Computed values

| Crystal | System | Theory | Remark | Result |
|---|---|---|---|---|
| H-covered Si(001)-2×1 | gain peak (mostly the Si-H stretch of SiH bonded to three Si) in the infrared difference spectrum (after less before, reacting groups only, field normal to the surface, 20 cm-1 line width) of the step BH3(g) + H* → BH2* + H2(g) (at a surface Ge atom next to Si), 2.4 nm² cell | r2SCAN+rVV10 | not checked against measurements; the product may have lower forms | increase in infrared intensity per cell (equivalent single line of the same height) 11 km/mol |
| Cl solute at the (112̄3)[11̄00] symmetrical tilt grain boundary in hcp Ru | areal solute density 1/0.83 nm⁻² | r2SCAN | this method missed its lab check | min E_seg vs. substitutional solute in bulk Ru (E_seg < 0: segregation favored) -2.21 eV |
| the gas-phase oxidative addition Mo(CH2CHCHCH2)2 + Si2H6 → Mo(CH2CHCHCH2)2(SiH3)2 | - | PW6B95-D3(BJ)//ωB97X-D3(BJ) | the same calculation in ωB97M-V missed its lab check on transition metals' reaction enthalpies; a species has a lower, rearranged form; the bond is only partly broken in the product | enthalpy change of the reaction at 298 K -167.1 kJ/mol |
| magnesium oxide (MgO) | Ga substitutional on Mg next to a N substitutional on O (Ga(Mg)–N(O)), defect charge of 0 | r2SCAN | - | mean Bader charge on 4 Mg atoms at 2.3 Å from the defect centre 1.67 e; mean Bader charge on 4 O atoms at 2.4 Å from the defect centre -1.61 e; Bader atomic charge at a single O site (distance to defect centre: 3.1 Å) -1.60 e; Bader atomic charge at a single Mg site (distance to defect centre: 3.1 Å) 1.67 e; mean Bader charge on 4 Mg atoms at 3.2 Å from the defect centre 1.67 e |